DFT results

PBEsol+DMFT run on Nb₃Fe₈Zn (space group P3m1, #156) (remark: not the ground state) finished: computed energy gap = 0.00 eV
MS1 run on titanium tritelluride (space group P2₁/m, #11) (remark: doubtful: it includes the strain energy of another functional's geometry) finished: ΔEf = -0.53 eV atom⁻¹
r2SCAN meta-GGA run on stibivanite (Sb₂VO₅) (space group C2/c, #15), moments aligned ferromagnetically finished: computed energy gap = 1.57 eV
PET-OMat-S (machine-learned potential) run on NiAgAl4 (space group P3m1) finished: bulk modulus K = 98 GPa
r2SCAN meta-GGA run on Sr3Pt (space group P6322) finished: lattice constant a = 7.429 Å, c-axis lattice parameter = 7.111 Å, ρ_calc = 4.476 g/cm3, mean NN distance = 3.014 Å
r2SCAN meta-GGA run on LiAlTi₂O₆ (space group Pmm2, #25) finished: lattice constant a = 3.302 Å, lattice parameter b = 8.499 Å, c-axis lattice parameter = 4.572 Å, ρ_calc = 2.921 g/cm3, mean NN distance = 1.795 Å
BEEF-vdW run on V3WCN2 (space group Imm2) (remark: doubtful: it includes the strain energy of another functional's geometry) finished: ΔEf = -0.59 eV atom⁻¹
GW (G0W0@PBEsol) run on LiF₂H (space group R-3m, #166), +3% equibiaxial strain in (11-20) finished: computed smallest valence-to-conduction band gap at the same k-point = 12.55 eV